Calculated properties

[r2SCAN+rVV10] trigonal arsenic tritelluride (10-13) surface (P31, no. 144): specific surface energy = 0.32 J m⁻²
[r²SCAN] Li2Pd5Te (I4/mmm): cell volume per atom = 15.1 Å^3/atom
[r²SCAN] cubic B6IrMn22 (110) surface (Fm-3m, no. 225): specific surface energy = 2.23 J m⁻²
[r²SCAN] tetragonal AlCrInMnTi4 (P4/mmm, no. 123): compression modulus = 123 GPa
[r²SCAN] cubic MoSi (Pm-3m, no. 221): cell volume per atom = 13.9 Å^3/atom
[r2SCAN+U+rVV10] monoclinic O2SnV (Pc, no. 7): computed VBM–CBM gap = 0.00 eV
[HSE06] rhombohedral Ca3PSb (R3c, no. 161): computed minimum vertical gap between the valence and conduction bands = 2.00 eV
[r2SCAN+rVV10] rhombohedral CO6SnZn2 (R-3m, no. 166): cell volume per atom = 13.4 Å^3/atom
[r²SCAN] cubic palladium monogermanide (P213, no. 198): E_form = -0.27 eV atom⁻¹
[r²SCAN] orthorhombic CoK3O2 (Pnma, no. 62): largest atomic magnetic moment = 1.66 μB, magnetic polarization J = 0.00 T
[r²SCAN] hexagonal B2BeC2 (P63/mmc, no. 194): cell volume per atom = 7.8 Å^3/atom
[r2SCAN+rVV10] Ag2CdGeTe4 (I-42m): compression modulus = 46 GPa